DFT results

r2SCAN+rVV10 run on wurtzite Zn0.67Mg0.33O doped with Ge (4.17% of cation sites), charge-compensated by cation vacancies (4.17% of cation sites), fully relaxed, single Zn28Mg16Ge2O48 SQS finished: mean Born effective charge of Zn (perpendicular to c) = 2.00 e, mean Born effective charge of Zn (along c) = 2.05 e, mean Born effective charge of Mg (perpendicular to c) = 1.89 e, mean Born effective charge of Mg (along c) = 1.98 e, mean Born effective charge of Ge (perpendicular to c) = 3.15 e, mean Born effective charge of Ge (along c) = 3.27 e